Computed values

Within r2SCAN, SrCu3Ge2 (C2/m) is found to have a volume of 17.7 Å^3/atom.
Within r2SCAN, ordered PdGe$_{0.5}$Si$_{0.5}$ (Pmn2$_1$, orthorhombic) is found to have a formation energy from the elements of -0.46 eV per atom.
YAg2Sn2 (I4/mmm) was studied in r2SCAN, where its λ at the reflectance dip equals 410 nm and its dip reflectance equals 44 %.
the Ni-Rh-Pd compound Ni$_3$RhPd (P$\bar{1}$, triclinic) was studied in r2SCAN, where its elastic stiffness constant C$_{24}$ equals -22.6 GPa, its elastic stiffness constant C$_{25}$ equals -21.3 GPa, its elastic stiffness constant C$_{26}$ equals -11.0 GPa, its elastic stiffness constant C$_{34}$ equals 10.4 GPa, its elastic stiffness constant C$_{35}$ equals 16.2 GPa and its elastic stiffness constant C$_{36}$ equals -17.6 GPa.
Measurements on FeO(OH) (orthorhombic) find a density of 4.28 g/cm³. epsilon-FeO(OH) was studied in r2SCAN+U, where its formation energy relative to the convex hull equals 6 meV per atom and its ρ$_{calc}$ equals 4.43 g/cm^3.
Within r2SCAN, the calcium rhodium indium arsenide Ca$_2$Rh$_5$InAs$_2$ (P4/mbm, tetragonal) is found to have a Drude plasma energy ħΩ_p of 3.18 eV, an rms electron group velocity at E$_F$ of 4.63 ×10⁵ m/s, an electrical resistivity times electron MFP of 23.8 ×10⁻¹⁶ Ω m², a minimum plasma frequency of 1.78 eV, an ω$_p$,max of 4.91 eV and a ρλ product along the best axis of 10.6 ×10⁻¹⁶ Ω m².
the Ba-Rh-Zn compound BaRh$_2$Zn$_5$ (Immm, orthorhombic) was studied in r2SCAN, where its Drude plasma energy ħΩ_p equals 4.31 eV, its rms electron group velocity at E$_F$ equals 5.91 ×10⁵ m/s, its electrical resistivity times electron MFP equals 16.9 ×10⁻¹⁶ Ω m², its minimum plasma frequency equals 3.42 eV, its ω$_p$,max equals 5.06 eV and its ρλ product along the best axis equals 12.4 ×10⁻¹⁶ Ω m².
C$_{12}$H$_{10}$N$_4$O$_2$ (P2$_1$/c, monoclinic) was studied in r2SCAN+rVV10, where its B/G ratio equals 2.12, its longitudinal speed of sound equals 4.11 km/s, its shear wave velocity equals 2.21 km/s, its average elastic wave velocity v$_m$ equals 2.47 km/s, its Debye temperature (Θ$_D$) equals 356 K and its minimum lattice thermal conductivity κ$_{min}$ equals 1.1 W/m-K.
Co$_2$Fe$_3$Ti(PO$_4$)$_6$ (R3, rhombohedral) was studied in r2SCAN+U, where its Bader partial charge averaged over Co sites equals 1.66 e, its Bader partial charge averaged over Fe sites equals 2.06 e, its Bader partial charge averaged over Ti sites equals 2.48 e, its Bader partial charge averaged over P sites equals 3.90 e and its Bader partial charge averaged over O sites equals -1.47 e.
the lithium yttrium selenide Li$_3$YSe$_3$ (R$\bar{3}$, rhombohedral) was studied in r2SCAN, where its Bader partial charge averaged over Li sites equals 0.88 e, its Bader partial charge averaged over Y sites equals 1.98 e and its Bader partial charge averaged over Se sites equals -1.54 e.
BaAl(BO3)F2 (P63/m) was studied in r2SCAN, where its occupation n_5p per Ba atom equals 5.9, its centroid of the occupied Ba 5p PDOS (E$_{VBM}$ = 0) equals -9.64 eV, its occupation n_3p per Al atom equals 0.6, its centroid of the occupied Al 3p PDOS (E$_{VBM}$ = 0) equals -3.99 eV, its occupation n_2p per B atom equals 1.1 and its centroid of the occupied B 2p PDOS (E$_{VBM}$ = 0) equals -3.75 eV.
the bismuth cobalt titanium oxide Bi$_2$CoTiO$_6$ (P2$_1$/c, monoclinic) was studied in r2SCAN+U, where its Bader partial charge averaged over Bi sites equals 1.98 e, its Bader partial charge averaged over Co sites equals 1.41 e, its Bader partial charge averaged over Ti sites equals 2.35 e and its Bader partial charge averaged over O sites equals -1.29 e.